Task: estimate the r2SCAN result for podlesnoite (BaCa2(CO3)2F2).
Answer: rate of change of the top mode's frequency with pressure 5.0 cm-1/GPa, mode Grüneisen parameter γ(ω_max) 0.20, lowest mode gamma of vibrations at 50 cm-1 or higher -0.06 and K 64 GPa

Task: estimate the HSE06 with spin–orbit coupling result for electrons in Ba2Zn2P2O (C2/m).
Answer: Seebeck coefficient at 600 K and a carrier concentration of 1e+18 cm⁻³ -468 μV/K, Seebeck coefficient at 600 K and a carrier concentration of 1e+19 cm⁻³ -273 μV/K and Seebeck coefficient at 600 K and a carrier concentration of 1e+20 cm⁻³ -106 μV/K

Task: estimate the r2SCAN+rVV10 result for Pt2SnSe6 (C2/m) (at 300 K).
Answer: lattice thermal conductivity κL 20 W/(m·K), isotopically pure lattice thermal conductivity 20 W/(m·K), κL at 100 nm grain size 9.5 W/(m·K), lattice thermal diffusivity 12 mm²/s, volumetric heat capacity at constant volume 1.67 MJ/(m³ K) and heat-capacity-weighted anharmonic phonon linewidth as a percentage of frequency 0.46

Task: estimate the r2SCAN+rVV10 result for BiAsSe3 (P21/m).
Answer: ΔEf -0.22 eV atom⁻¹